DFT results

BEEF-vdW, on RPBE's structures predicts that the (10-10) surface of Zr5Sn3B [P63/mcm] has an adsorption energy of H by BEEF-vdW of -0.68 eV, an adsorption energy of OH by BEEF-vdW of -2.00 eV and an adsorption energy of H less that of OH by BEEF-vdW of 1.32 eV.

BEEF-vdW, on RPBE's structures gives an AuAs2(100) slab [C2/c, monoclinic] (remark: relaxed again to a volume 8% larger than its try's) an adsorption energy of H by BEEF-vdW of -0.12 eV, an adsorption energy of OOH by BEEF-vdW of 3.33 eV and an adsorption energy of H less that of OOH by BEEF-vdW of -3.45 eV.